Simulation summary

Task: estimate the HSE06+D3(BJ) result for neutral Cu_i in HfTiSe3Te (P2_1/m, No. 11) (24-atom simulation cell).
Answer: near-Fermi-level density of states (DOS, window half-width ≈ 0.4 eV) 0.315 states/eV per atom

Q: What does HSE06 give for Hf4PdCu intermetallic (P4/mmm, No. 123)?
A: The near-Fermi-level density of states (DOS, window half-width ≈ 0.4 eV) is 0.535 states/eV per atom.

Q: What does SG4 give for TaNb2MoGe8 (tantalum niobium molybdenum germanide) (Pm, No. 6)?
A: The near-Fermi-level density of states (DOS, window half-width ≈ 0.4 eV) is 0.467 states/eV per atom.

Q: What does HSE12s give for I_Te in Sc6OsTe2 (scandium osmium telluride) (P-62m, No. 189) (1 of 6 replaced)?
A: The near-Fermi-level density of states (DOS, window half-width ≈ 0.4 eV) is 0.695 states/eV per atom.

Q: What does PBEsol give for C_N in Al4NPAs2 (Pmm2, No. 25) (1 of 4 replaced)?
A: The near-Fermi-level density of states (DOS, window half-width ≈ 0.4 eV) is 0.165 states/eV per atom.

Task: estimate the r2SCAN+D3(BJ) result for neutral V_Mo (next to 3 S and 3 Se) in Ti2Mo2S5Se3 (P3m1, No. 156) (36-atom simulation cell).
Answer: near-Fermi-level density of states (DOS, window half-width ≈ 0.4 eV) 0.391 states/eV per atom

Q: What does r2SCAN give for neutral Sr_In (site 1 of 3) in Sr2Ag3In4Sn intermetallic (P-4m2, No. 115) (30-atom simulation cell)?
A: The near-Fermi-level density of states (DOS, window half-width ≈ 0.4 eV) is 0.409 states/eV per atom.

Q: What does r2SCAN+SOC give for neutral Ge_Zn (5-fold site) in Sr2PtZn3Ge4 (strontium platinum zinc germanide) (P-4m2, No. 115) (30-atom simulation cell)?
A: The near-Fermi-level density of states (DOS, window half-width ≈ 0.4 eV) is 0.295 states/eV per atom.

Q: What does HSE06+D3(BJ) give for RhNi3Se8 (rhodium nickel selenide) (P-3m1, No. 164)?
A: The near-Fermi-level density of states (DOS, window half-width ≈ 0.4 eV) is 0.206 states/eV per atom.

Q: What does PBEsol give for pyrochlore Sm2Ru2O7?
A: The near-Fermi-level density of states (DOS, window half-width ≈ 0.4 eV) is 1.544 states/eV per atom, the spin polarisation near the Fermi level is 67.56 % and the largest atomic spin magnetic moment is 4.984 Bohr magnetons.

Task: estimate the PBEsol result for As substituting for Pd in A15 V3Pd (Pm-3n) (12.5% As).
Answer: near-Fermi-level density of states (DOS, window half-width ≈ 0.4 eV) 1.190 states/eV per atom

Task: estimate the r2SCAN+rVV10 result for Co_Ni in Ti3Ni intermetallic (Pm-3n, No. 223) (1 of 8 replaced).
Answer: near-Fermi-level density of states (DOS, window half-width ≈ 0.4 eV) 1.236 states/eV per atom

Q: What does PBEsol give for TiFeO4 (titanium iron oxide) (I-4m2, No. 119)?
A: The near-Fermi-level density of states (DOS, window half-width ≈ 0.4 eV) is 0.489 states/eV per atom, the spin polarisation near the Fermi level is -60.96 % and the largest atomic spin magnetic moment is 2.222 Bohr magnetons.

Q: What does PBEsol give for neutral V_Pt (site 2 of 4) in La2MnPt9 intermetallic (P4/mmm, No. 123) (24-atom simulation cell)?
A: The near-Fermi-level density of states (DOS, window half-width ≈ 0.4 eV) is 0.672 states/eV per atom, the spin polarisation near the Fermi level is 11.16 %, the net spin magnetic moment per cell is 8.595 Bohr magnetons and the largest atomic spin magnetic moment is 3.821 Bohr magnetons.

Task: estimate the AM05 result for Zn_Cu in delafossite CuFeO2 (25% Zn-doped).
Answer: near-Fermi-level density of states (DOS, window half-width ≈ 0.4 eV) 0.688 states/eV per atom, spin polarisation near the Fermi level -39.73 %, net spin magnetic moment per cell 17.95 Bohr magnetons and largest atomic spin magnetic moment 3.789 Bohr magnetons

Task: estimate the r2SCAN result for Ge_In in L12 Pt3In (1 of 8 replaced).
Answer: near-Fermi-level density of states (DOS, window half-width ≈ 0.4 eV) 0.638 states/eV per atom